* CaAuAs [No. 186], (11-20) surface plane, d_slab = 6.6 Å: hybrid DFT (HSE06) calculated electronic band gap 1.86 eV
* Ni5SnAs2 [No. 71]: MS-PBEl calculated electronic band gap 0.00 eV
* TiAuCuIn [No. 216], (110) surface plane, d_slab = 4.5 Å: hybrid DFT (HSE06) calculated electronic band gap 0.00 eV
* Ca3Hf2SnN6 [C2/m]: WC calculated electronic band gap 1.03 eV
* LaScNi2Ga2 [No. 164], (10-10) surface plane, d_slab = 7.4 Å: r²SCAN+rVV10 calculated electronic band gap 0.00 eV
* La3Cu [Imm2], (100) surface, 7.2 Å film: BEEF-vdW calculated electronic band gap 0.00 eV
* LiCu2TaSe2S2 [No. 3]: evGW@r²SCAN calculated electronic band gap 3.14 eV
* Zr3VSe8 [No. 166]: HSE06+D3(BJ) (remark: doubtful: the run may have ended in a false, metastable or unconverged electronic or spin state) calculated electronic band gap 0.00 eV